DFT results

orthorhombic magnesium tellurite molybdate (MgMoTeO6) (space group No. 18) by HSE06 hybrid DFT -> calculated energy gap 4.19 eV
trigonal rubidium hafnium telluride Rb4Hf11Te24 (space group No. 162) by r2SCAN+rVV10 -> mean atomic volume 39.1 Å³ per atom
orthorhombic strontium mercury sulfide SrHgS2 (space group No. 62) by HSE06 hybrid DFT -> calculated minimum vertical gap between the valence and conduction bands 3.13 eV, calculated band-gap energy (incl. SOC) 3.12 eV
tetragonal silicon ditelluride (SiTe2) (space group No. 88), (101) face by r2SCAN+rVV10 -> surface energy γ 0.17 J m-2
Zr13Pd11Cu2Pb13 (space group P1), neutral Zr vacancy, Zr-rich by r2SCAN meta-GGA -> formation enthalpy 0.31 eV
tetragonal barium ruthenium oxide Ba6RuO8 (space group No. 139) by r2SCAN meta-GGA -> mass density 6.28 g/cc, decomposition energy ΔEd (compound minus competing phases) 1 meV atom⁻¹, E_coh 5.29 eV atom⁻¹, density of states at the Fermi energy 0.10 per eV per atom
trigonal Cd3TeSe2 (space group No. 156) by G0W0@r2SCAN (with r2SCAN's spin-orbit coupling added) -> calculated spin-orbit-corrected G0W0 minimum direct gap 0.94 eV, calculated G₀W₀+SOC gap difference Eg(direct) − Eg(fundamental) 0.00 eV
RbHf4N5 (space group R-3m) by DFT (PBEsol) -> G-modulus 104 GPa, E-modulus 260 GPa
monoclinic Li5Ag4AuSc6In4O20 (space group No. 12), (010) face by r2SCAN meta-GGA -> surface energy γ 1.30 J m-2
rhombohedral zirconium indium nitride Zr3In2N2 (space group No. 166), (0001) face by r2SCAN meta-GGA (remark: on (0001), next to In) -> dissociative adsorption barrier of gas-phase H2 (r2SCAN) 1.09 eV, transition-state (TS) energy for H2 splitting at the r2SCAN level 1.09 eV, final-state energy for H2 dissociation onto adjacent sites (r2SCAN) 0.27 eV
orthorhombic magnesium hafnium nitride MgHf2N3 (space group No. 71), (150) face by r2SCAN meta-GGA -> surface energy γ 1.86 J m-2
hexagonal tungsten triboride (WB3) (space group No. 194) by r2SCAN meta-GGA -> bulk modulus K 299 GPa
hexagonal intermetallic CaNi5Pt42 (space group No. 187), (0001) face by r2SCAN meta-GGA (remark: on the CaPt3 side of (0001), with the saddle 0.28 eV below the gas) -> dissociative adsorption barrier of gas-phase H2O (r2SCAN) 0.00 eV
hexagonal Zr2CO (space group No. 194) by r2SCAN meta-GGA -> formation energy from the elements -1.89 eV atom⁻¹
orthorhombic potassium vanadium trioxide (KVO3) (space group No. 57) by r2SCAN meta-GGA -> energy gain on self-trapping of an excess electron 0.69 eV, energy of the self-trapped electron level below the conduction band edge 1.67 eV
monoclinic intermetallic Ti6Ru6OsAl (space group No. 12), (10-2) face by r2SCAN meta-GGA -> surface energy γ 2.86 J m-2